First-principles data

crystal & symmetry & case & theory & average outward displacement of the defect's nearest neighbors [Å] & max. displacement of host atoms [Å] \\
\hline
In$_2$Al$_2$NP$_3$ & No. 25 & neutral In antisite on the Al site, supercell of 32 atoms & DFT-r2SCAN & 0.175 & 0.188 \\
HfTiFeIr & F-43m & neutral Hf vacancy, 32-atom cell & DFT-PBEsol & -0.018 & 0.116 \\
Fe$_5$Co$_7$Pt$_2$ & No. 12 & neutral Co antisite on the Fe site (next to 8 Co), supercell of 28 atoms & DFT-r2SCAN & -0.011 & 0.018 \\
CdAl$_4$P$_4$Se & No. 160 & neutral Al antisite on the P site (site 1 of 4), supercell of 40 atoms & DFT-r2SCAN & 0.166 & 0.225 \\